DFT (r2SCAN) gives an extra Au atom in amorphous Si3N4 (charge +3, mean over cells' lowest sites) (remark: this method missed its lab check; a learned potential made the glass; charge or spin leaves the guest in some cells; the guest binds to a flaw of the glass in some cells) a shortest Au–X distance (X = any atom) of 2.07 Å.
DFT-PBEsol gives Au on Zr's site at the prismatic ⟨a⟩ edge dislocation in Zr [P63/mmc] (Burgers vector 1/3⟨11-20⟩, line along [0001], glide plane (1-100), one defect per 10.2 Å of line) a shortest bond length of Au at the dislocation core of 2.79 Å, a Löwdin charge on Au at the dislocation core of 0.57 e, a distance from the dislocation core center to the most stable site of 1.6 Å and a ΔV/V (Voronoi) of its most favorable site in the clean core of -4.2 %.